First-principles data

Calculations on the IrO4Rb4(100) surface (No. 87) (12.2 Å thick film) with LDA (remark: not the ground state) yield a conduction band minimum below the vacuum level of 0.96 eV.
Calculations on Co3Fe2Mn2Ni9 (No. 25) with HSE06 yield a ΔHf of -0.24 eV per atom.
With r²SCAN, we obtain for the CuGe2Hf(100) surface (No. 129) (5.6 Å thick film) a DOS within ~0.2 eV of EF of 0.601 states/eV per atom.
With r2SCAN+D3(BJ)+SOC, we obtain for the MgSe2Zn(010) surface (No. 26) (21.3 Å thick film) a conduction band minimum below the vacuum level of 3.58 eV.
With LDA, we obtain for a 2D sheet of HfS2Se2Ti (No. 12) (4 monolayers) (remark: doubtful) a work function of 5.78 eV.
Calculations on Se substituting for O (site 4 of 10) in BaTa6O16 (Amm2) (1 in 32) with DD-PBE0 yield a calculated widest band gap in the vicinity of the Fermi level of 3.200 eV and a calculated E_LUMO − E_HOMO of 3.200 eV.
With PBEsol, we obtain for Ga at the Si position in beta-K2SO4-type Ba2O4Si (on 1 of 4 sublattice sites) a calculated widest band gap in the vicinity of the Fermi level of 4.370 eV and a calculated E_LUMO − E_HOMO of 0.000 eV.
With v2-sregTM, we obtain for C6Mo2Ti3W (No. 12) a DOS within ~0.4 eV of EF of 0.331 states/eV per atom.